Calculated properties

| formula | case | method | remark | nuclear quadrupole coupling constant C_Q of ⁷¹Ga [MHz] |
|---|---|---|---|---|
| amorphous In-Ga-Zn oxide (In:Ga:Zn = 1:4:1) | Ga atom (bonded to 4 O; 3.91 Å from the defect) at interstitial H (charge -1; as H on metal; nearest metals Ga at 1.7 Å, Zn at 1.8 Å, Ga at 2.8 Å, Ga at 3.0 Å and Ga at 3.1 Å) | HSE06 on r2SCAN geometries | such values missed their lab check; a learned potential made the glass; usually not the lowest form at this charge; the sign means little, as η is near 1 | -9.1 |
| amorphous In-Ga-Zn oxide (In:Ga:Zn = 2:3:1) | Ga atom (bonded to 4 O; 3.52 Å from the defect) at an O vacancy holding two H (charge 0; as two H on metals; the missing O was bonded to 2 In and 1 Ga; nearest metals Ga at 1.8 Å, In at 2.1 Å, In at 2.5 Å, Ga at 3.0 Å and Zn at 3.0 Å) | LAK on r2SCAN geometries | such values missed their lab check; a learned potential made the glass | 11.3 |